Simulation summary

Q: What does r²SCAN+rVV10 give for rhombohedral Cs3Ga13As10 in R-3, No. 148?
A: The magnetic moment is 0.00 μB per atom.

Task: estimate the r²SCAN+U result for BaSrMn2O5 in Pbam.
Answer: formation energy -2.57 eV per atom

Q: What does r²SCAN+rVV10 give for monoclinic KSc3O5(100) in C2/m, No. 12?
A: The surface energy is 0.89 J/m².

Q: What does DFT-HSE06 give for triclinic ZnVO3 in P-1, No. 2?
A: The magnetic moment is 0.20 μB per atom.

Task: estimate the HSE06 with spin-orbit coupling result for monoclinic Mg2HgSe3 in Cc, No. 9.
Answer: excess of the least direct gap over the band gap by HSE06 with spin-orbit coupling 0.00 eV and narrowing of HSE06's band gap by spin-orbit coupling 0.11 eV

Q: What does r²SCAN+rVV10 give for ReIrPt in Pnma?
A: The shear modulus is 144 GPa and the Young's modulus is 379 GPa.

Q: What does r²SCAN+rVV10 give for monoclinic TlBa2F5 in Cm, No. 8?
A: The magnetic moment is 0.00 μB per atom.

Task: estimate the r²SCAN0 result for ringwoodite (Mg2SiO4).
Answer: formation energy -3.08 eV per atom
Experimentally, Mg2SiO4 (Fd-3m) has a formation enthalpy of -2133.2 kJ/mol (γ (spinel), 298 K, assessed from calorimetry and phase equilibria).

Q: What does r²SCAN+rVV10 give for orthorhombic LuPd(111) in Cmcm, No. 63?
A: The work function is 3.66 eV.

Q: What does DFT-r2SCAN give for hexagonal Re3C2 in P63/mmc, No. 194?
A: The magnetic moment is 0.00 μB per atom.

Q: What does DFT-r2SCAN give for rhombohedral HfMo6S8 in R-3, No. 148?
A: The formation energy is -0.90 eV per atom.

Task: estimate the r²SCAN+rVV10 result for orthorhombic Cs2CuVTe4 in Fddd, No. 70.
Answer: formation energy -0.76 eV per atom

Task: estimate the DFT (LDA) result for Zr5Sn4 in P63/mcm.
Answer: density 8.14 g/cm³, energy above competing phases -45 meV/atom and states at Fermi level 0.49 per eV per atom

Q: What does DFT-r2SCAN give for tetragonal BeCdSn2P4 in I-4, No. 82?
A: The density is 4.44 g/cm³, the energy above competing phases is 28 meV/atom and the cohesive energy is 3.33 eV/atom.

Q: What does DFT-r2SCAN give for the (211) surface of PbGeO4 in I41/a?
A: The surface energy is 0.99 J/m².

Q: What does DFT-r2SCAN give for rhombohedral Cu3Zr8N8S6(0001) in R-3m, No. 166?
A: The work function is 5.09 eV.